DFT results

Rb2SrCdAs2 (space group P-4m2) by HSE06 => mean electron mass 0.14 electron masses
Sr4SiGeO8 (space group Cmmm, no. 65) by r2SCAN => mean electron mass 0.44 electron masses
AlGaNb2O8 (space group Cm, no. 8) by GLLB-SC (remark: doubtful) => mean electron mass 1.68 electron masses
C12H24N2S2 (space group P-1) by HSE06+D3 => mean electron mass 3.20 electron masses